Simulation summary

RPBE at r2SCAN's lattice run on hexagonal La2O3 in P-3m1, Hf on La's site next to interstitial O, charge -1, C3 but nearly C3v symmetry (remark: the structure may be metastable in r2SCAN) finished: bond length O-Hf (at the defect) = 1.949 Å